Simulation summary

DFT-r2SCAN run on hexagonal Sr-Co-Al compound SrCo2Al9 (space group #191), single silicon impurity atom (remark: it replaces Al) finished: heat of solution at saturation = 0.04 eV, change of volume = -4.4 Å³ per solute atom